DFT results

We ran r²SCAN+rVV10 on a free-standing (001) slab of tetragonal (P42/nmc) Hf0.5Zr0.5O2 with 6 cation layers (indices based on a 3.6 × 3.6 × 5.2 Å unit cell, layered Hf/Zr ordering, 1 adsorbed HF per face, 26 Å² surface cell) (remark: not checked against measurements; the film left that phase as it relaxed, and what it became depends on the search; sensitive to the arrangement of H; the k-mesh can miss a band edge) and found that its ionisation potential averaged over the two faces is 7.98 eV, its electron affinity E_vac − E_C (avg. of both sides) is 3.41 eV and its computed band gap E_g (counting any surface states) is 4.6 eV.
We ran r²SCAN+rVV10 on a freestanding (111)-oriented film of cubic HfO2 (P-43m, 5 cation layers thick) (at -4.5% biaxial strain, bare, held to its symmetry) (remark: the same calculation in HSE06 missed its lab check; keeps its phase only while its symmetry is held; the k-mesh can miss a band edge) and found that its IE from the bulk valence band edge (P⁺ face) is 7.91 eV and its ionization energy (IE) from the bulk VBM at the face with negative polarization charge is 7.54 eV.